Computed values

DFT-r2SCAN run on 4H-SiC, aluminum–carbon complex (Al_Si–C_Si), 4H polytype, -1 charge state, Si site with 4 C neighbors at 1.88–1.89 Å (remark: such values missed their lab check) finished: initial-state C 1s binding-energy shift from the perfect crystal (one atom 3.4 Å from the defect's centre) = -1.01 eV, initial-state Si 2p binding-energy shift from the perfect crystal (mean over 2 atoms 3.5 Å from the defect's centre) = -0.49 eV, initial-state Si 2p binding-energy shift from the perfect crystal (mean over 2 atoms 4.0 Å from the defect's centre) = -0.27 eV, initial-state Si 2p binding-energy shift from the perfect crystal (mean over 2 atoms 4.1 Å from the defect's centre) = -0.50 eV, initial-state Si 2p binding-energy shift from the perfect crystal (one atom 4.5 Å from the defect's centre) = -0.30 eV